Crystal	Case	Method	Remark	Result
Si(111), with one OH on each top Si atom	reaction O-H* + AlMe3 → O-AlMe2* + CH4 (first ligand exchange), cell area 1.15 nm²	r2SCAN+rVV10	not checked against measurements; includes a rearrangement after desorption	desorption energy of the gaseous byproduct -0.23 eV
α-cristobalite SiO2(101) with 4.9 NH2 per nm²	etch step (*O)3Si(NH2) + HF(g) + HF(g) → (*O)2SiF(NH2) + *OH + HF(g) (HF breaking the Si-O back bond, with a second HF as the proton's relay), 1.63 nm² cell	RPBE//r2SCAN+rVV10	not checked against measurements; a better way to the gas may need less; the surface is metastable, as it has a lower form	desorption energy E_des of the volatile product 0.31 eV
β-Si3N4(0001) terminated with 6.0 NH2/nm² and 6.0 NH/nm²	etch step (*N)2SiF2 + HF(g) + HF(g) → (*N)SiF3 + *NH + HF(g) (HF breaking the Si-N back bond, with a second HF as the proton's relay; once the site has reacted with 1 HF; the site also has a dative bond to *NH2), 1.50 nm² supercell	rev-vdW-DF2//r2SCAN+rVV10	not checked against measurements; a better way to the gas may need less	desorption energy of the product molecule 0.48 eV
bare (110)-oriented GaSb substrate	etch step *Ga + *SbH2 + HBr(g) → *Ga-Br + SbH3(g) (HBr turning SbH2 into SbH3; once the site has reacted with 2 HBr), cell area 1.58 nm²	r2SCAN+rVV10	not checked against measurements; a better way to the gas may need less	desorption energy E_des of the volatile product 0.76 eV
hydroxylated (0001) surface of hexagonal La2O3 with 10.0 OH groups per nm²	reaction O-H* + O-AlMeCl* → (O)2AlCl* + CH4 (later ligand exchange; following O-H* + AlMe2Cl → O-AlMeCl* + CH4; the grafted Al is bonded to one O and one OH of the surface), 1.20 nm² supercell	HSE06-D3(BJ)//r2SCAN+rVV10	not checked against measurements; includes a rearrangement after desorption	desorption energy E_des (gaseous product) -0.44 eV
chlorine-terminated Ge(001)-2×1 surface	reaction P(SiH3)3(g) + Cl* → P(SiH3)2* + SiH3Cl(g) (exchange with a surface group; the two bonds swap partners) at a surface Ge atom, 2.56 nm² supercell	HSE06-D3(BJ)//r2SCAN+rVV10	not checked against measurements; includes a rearrangement after desorption	desorption energy E_des (gaseous product) -0.05 eV